Calculated properties

Calculations on a neutral In-on-Sb antisite (site 2 of 3) in In3GaAsSb3 [Pmm2] (32-atom cell, from the pure elements) with DFT-PBEsol yield a defect formation energy of 1.19 eV. Calculations on P substituting for N (next to 3 Nb and 3 Ta) in Ta2NbN3 [P-6m2] (1 in 12) with DFT-PBE yield a ΔE_sub of 2.68 eV. With DFT (LDA), we obtain for a (100) slab of ordered Ga0.5Al0.5N [Pmn21] (d_slab = 4.8 Å) a VBM depth below vacuum of 5.74 eV. Calculations on Ti3Nb2CN4 [Cm] with DFT-r2SCAN yield a near-Fermi-level density of states (DOS, window half-width ≈ 0.4 eV) of 0.381 states/eV per atom. Calculations on HfTi2N3 [P-3m1] with PET-MAD-S 1.6 (machine-learned potential) yield a formation energy from the elements of -1.94 eV/atom. Calculations on a (11-20) slab of ordered Hg0.5Zn0.5Te [R3m] (d_slab = 4.4 Å) with DFT-HSE06 yield a calculated minimum vertical band gap of 2.493 eV. Calculations on a (010) slab of TiAlAs [Fdd2] (d_slab = 4.4 Å) with DFT-PBE yield a WF of 3.93 eV. Calculations on a (11-20) slab of magnesium germanium nitride [P3m1] (d_slab = 12.8 Å) with DFT-r2SCAN yield a VBM depth below vacuum of 4.85 eV.